Calculated properties

Na3Y3(BO3)4 [P63mc] by DFT-r2SCAN -> specific heat at constant volume at 298 K 0.654 J/g·K
lithium fluoride (LiF) by DFT-r2SCAN -> specific heat at constant volume at 298 K 1.54 J/g·K
sodium bromate (NaBrO3) [P2_13, No. 198] by DFT-r2SCAN -> specific heat at constant volume at 298 K 0.653 J/g·K
dolomite-type SrSn(BO3)2 [R-3, No. 148] by DFT-r2SCAN -> specific heat at constant volume at 298 K 0.492 J/g·K
MgGaVO4 [P4_122, No. 91] by r2SCAN+U -> specific heat at constant volume at 298 K 0.606 J/g·K
gallium(III) oxide (Ga2O3) [P6_3/mmc, No. 194] by DFT-r2SCAN -> specific heat at constant volume at 298 K 0.496 J/g·K
Sm3TaO7 [C222_1, No. 20] by DFT-r2SCAN -> specific heat at constant volume at 298 K 0.295 J/g·K
Gd3AlCrS7 [P1, No. 1] by DFT-r2SCAN -> specific heat at constant volume at 298 K 0.350 J/g·K
CrMoO3 [R-3, No. 148] by r2SCAN+U -> specific heat at constant volume at 298 K 0.467 J/g·K
Rb3KS2 [P-4m2, No. 115] by r2SCAN+rVV10 -> specific heat at constant volume at 298 K 0.405 J/g·K
beryllia (BeO) [P6_3/m, No. 176] by DFT-r2SCAN -> specific heat at constant volume at 298 K 1.04 J/g·K
K6CdTe4 [P6_3mc, No. 186] by r2SCAN+rVV10 -> specific heat at constant volume at 298 K 0.314 J/g·K
BaCu(TeO3)2 [C2/c, No. 15] by DFT-r2SCAN -> specific heat at constant volume at 298 K 0.361 J/g·K
delta1-lithium zinc phosphate by DFT-r2SCAN -> specific heat at constant volume at 298 K 0.693 J/g·K
Cu6TaNbS8 [P-4m2] by DFT-r2SCAN -> specific heat at constant volume at 298 K 0.395 J/g·K
MgCdSi2As4 [I-4, No. 82] by DFT-r2SCAN -> specific heat at constant volume at 298 K 0.364 J/g·K
lithium nickelate (LiNiO2) [C2/m, No. 12] by r2SCAN+U -> specific heat at constant volume at 298 K 0.766 J/g·K
melilite-type Ba2CuGe2O7 by DFT-r2SCAN -> specific heat at constant volume at 298 K 0.396 J/g·K
antimony(III) telluride (Sb2Te3) [C2/m, No. 12] by r2SCAN+rVV10 -> specific heat at constant volume at 298 K 0.195 J/g·K
Mn2Pd3O8 [C2/m] by r2SCAN+U -> specific heat at constant volume at 298 K 0.438 J/g·K
half-Heusler TiPtSn by DFT-r2SCAN -> specific heat at constant volume at 298 K 0.194 J/g·K
Cs4SrI6 [R-3c, No. 167] by r2SCAN+rVV10 -> specific heat at constant volume at 298 K 0.197 J/g·K
LaSiBO5 stillwellite [P3_1, No. 144] by DFT-r2SCAN -> specific heat at constant volume at 298 K 0.479 J/g·K
Cs2CaF4 [I4/mmm, No. 139] by DFT-r2SCAN -> specific heat at constant volume at 298 K 0.425 J/g·K
MgScRhO4 [Imma, No. 74] by DFT-r2SCAN -> specific heat at constant volume at 298 K 0.546 J/g·K
MoBr3 [P63/mcm] by r2SCAN+U+rVV10 -> specific heat at constant volume at 298 K 0.284 J/g·K
HgZnS2 [Pna2_1, No. 33] by DFT-r2SCAN -> specific heat at constant volume at 298 K 0.279 J/g·K
CuScF5 [C2/c, No. 15] by DFT-r2SCAN -> specific heat at constant volume at 298 K 0.717 J/g·K
zinc silicate (Zn2SiO4) [I-42d, No. 122] by DFT-r2SCAN -> specific heat at constant volume at 298 K 0.549 J/g·K
MgMnO(PO4) [Cc, No. 9] by r2SCAN+U -> specific heat at constant volume at 298 K 0.705 J/g·K
CsBeAsO4 [Pna2_1, No. 33] by DFT-r2SCAN -> specific heat at constant volume at 298 K 0.438 J/g·K
MgCd4Se5 [R3m, No. 160] by r2SCAN+rVV10 -> specific heat at constant volume at 298 K 0.274 J/g·K